Simulation summary

- MgCd2ZnSe4 (I-4), Mg vacancy: r2SCAN+rVV10 with HSE06 band edges (remark: further charges may be stable) unpaired electrons (charge +2) 0.00, unpaired electrons (charge -1) 1, unpaired electrons (charge -2) 0.00
- AcBi3S6 (P21/m), Bi_S center, Wyckoff 2e, fractional coordinates (0.1, 0.25, 0.93), defect formation energy minimized over allowed chemical potentials: r2SCAN+rVV10 with HSE06 band edges (remark: further charges may be stable) formation energy with Fermi level at valence band top (charge +3) -0.45 eV, formation energy with Fermi level at valence band top (charge +2) 0.47 eV, formation energy with Fermi level at valence band top (charge +1) 0.99 eV, formation energy with Fermi level at valence band top (charge 0) 1.60 eV, formation energy with Fermi level at valence band top (charge -1) 2.44 eV